DFT results

Calculations on monoclinic AsCNa₃NiO₇ [P2₁/m, #11] with r²SCAN+U yield a maximum spin moment within an atomic sphere of 1.70 Bohr magnetons. Calculations on orthorhombic rubidium lithium manganese bromide (Rb₂LiMnBr₅) [Cmc2₁, #36] with r²SCAN+U+rVV10 yield a maximum spin moment within an atomic sphere of 4.53 Bohr magnetons and a stabilization energy of the best altermagnetic state over the best competing magnetic state of -1.1 meV per magnetic atom.